Simulation summary

## BN (space group F-43m), S on N's site next to Si on B's site, in its lowest form at each charge
r²SCAN results
remark: not checked against measurements
relaxation volume in charge state 0: 19.3 Å3
(dE_f/dε_∥)_min over orientations, (001) biaxial strain, tension positive, q = 0: -819 meV/%
maximum dE_f/dε over defect orientations for biaxial tensile strain in the (001) plane, charge state 0: -584 meV/%
dE_f/dε for uniaxial stress ∥ [110] (ε > 0 in tension, q = 0, min. over orientations): -490 meV/%
rate of change of the formation energy with uniaxial-stress tensile strain along [110], q = 0, highest value over orientations: -239 meV/%

## m-HfO2, H_i-Ba_Hf associate, lowest-energy configuration for each charge state
HSE results
remark: not checked against measurements
relaxation volume ΔV_rel of the -1 charge state, Fermi energy at the valence band edge: 20.6 Å3
relaxation volume at charge -1, Fermi level at the bottom of the conduction band: 20.6 Å3
change in formation energy per unit tensile biaxial strain in the (001) plane for charge state -1 with the Fermi level at the valence band maximum: -442 meV/%
formation energy change per unit tensile strain under [100] uniaxial stress, q = -1, E_F at the valence band maximum: -172 meV/%

## hexagonal GeO2, Hf_i center, at the global minimum of its migration energy profile
GGA-PBEsol results
remark: a rival form or path lies close; not checked against measurements
relaxation volume ΔV_rel of the +4 charge state, Fermi energy at the valence band edge: -8.1 Å3
relaxation volume at charge +4, Fermi level at the bottom of the conduction band: 11.9 Å3

## rhombohedral perovskite AlLaO3, Ar_i center, at the global minimum of its migration energy profile
HSE results
remark: rough, as the host's stress is far from linear; a rival form or path lies close; not checked against measurements
relaxation volume in charge state 0: 28.3 Å3